According to ωB97X-D3(BJ), gaseous SeHF⁻ (doublet, anion of: fluorohydridoselenium) has a Se–H separation of 1.461 Å, a Se–F separation of 2.279 Å and a F–Se–H interatomic angle of 82 deg.